Computed values

* interstitial F at the Σ3 (112)[1-10] symmetric tilt grain boundary in CsCl-type RuAl, segregant areal density 2.29 nm^-2: LAK + Landauer transport (remark: the same calculation in r2SCAN missed its lab check on pure metals' clean boundaries; may not be converged) specific resistance added to the clean boundary's 0.332 fΩ m², specific resistance 1.03 fΩ m², mean electron reflection probability 58.4 %, Landauer conductance per area 0.5678 ×10¹⁵ S/m²
* bcc Mo bicrystal with an asymmetric Σ17 61.9° boundary, (1 -5 5)/(-7 -1 1), containing interstitial C, MLIP stability rank 20/64 (rank 1 most stable), solute coverage 0.71 atoms/nm²: r²SCAN + Landauer transport (remark: this method missed its lab check on pure metals' clean boundaries) specific resistance added to the clean boundary's 0.026 fΩ m², specific resistance 0.978 fΩ m², mean electron reflection probability (incident from the (1 -5 5) grain) 52.8 %, mean electron reflection probability (incident from the (-7 -1 1) grain) 55.3 %, Landauer conductance per area 0.5525 ×10¹⁵ S/m²
* C at the interface of a Σ13 (320)[001] symmetric tilt bicrystal of fcc Cu, interstitial solute, 1.45×10¹⁴ atoms/cm²: PBEsol + Landauer transport (remark: the same calculation in r2SCAN missed its lab check on pure metals' clean boundaries; may not be converged) specific resistance added to the clean boundary's 0.179 fΩ m², specific resistance 0.295 fΩ m², mean electron reflection probability 25.6 %, Landauer conductance per area 0.8682 ×10¹⁵ S/m²
* Cl occupying Ti sites at the (011) twin plane in C54 TiSi2, 0.88 solute atoms per nm², with a the shortest axis and c the longest: LAK + Landauer transport (remark: the same calculation in r2SCAN missed its lab check on pure metals' clean boundaries; may not be converged) specific resistance added to the clean boundary's 0.495 fΩ m², specific resistance 1.31 fΩ m², mean electron reflection probability 44.6 %, Landauer conductance per area 0.3410 ×10¹⁵ S/m²
* interstitial C at the asymmetric 53° grain boundary (12 -10 -2 3)/(-4 -6 10 13) in hcp Ru, site ranked 117 of 123 from the most stable by a learned potential, 0.77 solute atoms per nm²: LAK + Landauer transport (remark: the same calculation in r2SCAN missed its lab check on pure metals' clean boundaries) specific resistance added to the clean boundary's 0.016 fΩ m², specific resistance 0.811 fΩ m², mean electron reflection probability (incident from the (12 -10 -2 3) grain) 52.7 %, mean electron reflection probability (incident from the (-4 -6 10 13) grain) 59.8 %, Landauer conductance per area 0.6942 ×10¹⁵ S/m²
* Cl at the Σ3 (112)[1-10] symmetric tilt grain boundary in fcc Ir, substituting for Ir, 5.52 solute atoms per nm²: PBEsol + Landauer transport (remark: the same calculation in r2SCAN missed its lab check on pure metals' clean boundaries; may not be converged) specific resistance added to the clean boundary's 0.23 fΩ m², specific resistance 0.793 fΩ m², mean electron reflection probability 61.5 %, Landauer conductance per area 0.7757 ×10¹⁵ S/m²
* O at the Σ5 [001] symmetric tilt grain boundary with (310) boundary plane in fcc Rh, interstitial solute, 1.09×10¹⁴ atoms/cm²: PBEsol + Landauer transport (remark: the same calculation in r2SCAN missed its lab check on pure metals' clean boundaries; may not be converged) specific resistance added to the clean boundary's -0.005 fΩ m², specific resistance 0.538 fΩ m², mean electron reflection probability 55.9 %, Landauer conductance per area 1.038 ×10¹⁵ S/m²
* O at an interstitial site of the Σ5(310)[001] STGB in Al3Sc (L12 structure), segregant areal density 0.95 nm^-2: PBEsol + Landauer transport (remark: the same calculation in r2SCAN missed its lab check on pure metals' clean boundaries; may not be converged) specific resistance added to the clean boundary's 0.040 fΩ m², specific resistance 1.80 fΩ m², mean electron reflection probability 51.1 %, Landauer conductance per area 0.2844 ×10¹⁵ S/m²